DFT results

Within rev-vdW-DF2, the dissociation of adsorbed MoBr into adsorbed Mo and Br on Si-terminated Mo<sub>3</sub>Si(110) (remark: this method missed its lab check) is found to have an E<sub>TS</sub> − E<sub>IS</sub>, with the adsorbed reactant as initial state of 0.85 eV. Within rev-vdW-DF2, CH<sub>2</sub>C(ads) → CH<sub>2</sub>(ads) + C(ads) on Ir(211) (remark: this method missed its lab check) is found to have an E<sub>TS</sub> − E<sub>IS</sub>, with the adsorbed reactant as initial state of 1.61 eV. the reaction Sc(CH3NCH2)(N(CH3)2)2* → Sc(N(CH3)2)2* + CH3NCH2* on Al/Sc-terminated Al3Sc(111) was studied in optB88-vdW//rev-vdW-DF2 (remark: the same calculation in rev-vdW-DF2 missed its lab check), where its E<sub>TS</sub> − E<sub>IS</sub>, with the adsorbed reactant as initial state equals 0.44 eV. the reaction RuCl(CO)* → Ru(CO)* + Cl* on Ru(0001) was studied in rev-vdW-DF2 (remark: this method missed its lab check), where its E<sub>TS</sub> − E<sub>IS</sub>, with the adsorbed reactant as initial state equals 0.35 eV. the loss of one CH<sub>3</sub>CH(CH<sub>2</sub>)CH<sub>3</sub> ligand from Al(CH<sub>3</sub>CH(CH<sub>2</sub>)CH<sub>3</sub>)2(Me-amd)* to give Al(CH<sub>3</sub>CH(CH<sub>2</sub>)CH<sub>3</sub>)(Me-amd)* + CH<sub>3</sub>CH(CH<sub>2</sub>)CH<sub>3</sub>* on RhAl(110) (Al/Rh-terminated) (Me-amd: N,N'-dimethylacetamidinate) was studied in rev-vdW-DF2 (remark: this method missed its lab check), where its E<sub>TS</sub> − E<sub>IS</sub>, with the adsorbed reactant as initial state equals 0.39 eV and its energy of the activated complex relative to the reactant in the gas phase equals -1.63 eV. Within rev-vdW-DF2, the reaction MoO(HCl)(NH2)* → MoO(NH2)* + HCl* on Mo/N-terminated β-Mo2N(001) (remark: this method missed its lab check; only an estimate, as no saddle converged; the top lies below the separated reactants or products) is found to have an E<sub>TS</sub> − E<sub>IS</sub>, with the adsorbed reactant as initial state of -0.01 eV. Within optB88-vdW//rev-vdW-DF2, the ring-opening step cyclo[BBB]* → BBB* on the Mo(110) surface (remark: the same calculation in rev-vdW-DF2 missed its lab check) is found to have an E<sub>TS</sub> − E<sub>IS</sub>, with the adsorbed reactant as initial state of 0.09 eV. the reaction TiCp(NH)* → Ti(Cp)* + NH* on N/Ti-terminated TiN(100) was studied in rev-vdW-DF2 (remark: this method missed its lab check; the saddle has no imaginary mode on a rigid slab), where its E<sub>TS</sub> − E<sub>IS</sub>, with the adsorbed reactant as initial state equals 2.50 eV. Within rev-vdW-DF2, C<sub>2</sub>H<sub>5</sub>(a) → CH<sub>3</sub>CH(a) + H(a) on the Al-terminated (001) face of θ-CuAl<sub>2</sub> (remark: this method missed its lab check) is found to have an E<sub>TS</sub> − E<sub>IS</sub>, with the adsorbed reactant as initial state of 1.47 eV. the reaction CH3C(CH2)OH* → CH3C(CH)OH* + H* on Rh(111) was studied in rev-vdW-DF2 (remark: this method missed its lab check), where its E<sub>TS</sub> − E<sub>IS</sub>, with the adsorbed reactant as initial state equals 0.38 eV and its energy of the activated complex relative to the reactant in the gas phase equals -0.97 eV. the elementary step *Cp → *cyclo[CCHCHCHCH] + *H on the Al/Ni termination of NiAl(110) was studied in rev-vdW-DF2 (remark: this method missed its lab check; the barrier may be too low, as DFT didn't follow the whole path), where its E<sub>TS</sub> − E<sub>IS</sub>, with the adsorbed reactant as initial state equals 1.06 eV. Within rev-vdW-DF2, Ta(NH)I<sub>2</sub>* → Ta(HI)NI* on the N-terminated ε-TaN(10-11) surface (remark: this method missed its lab check) is found to have an E<sub>TS</sub> − E<sub>IS</sub>, with the adsorbed reactant as initial state of 2.58 eV.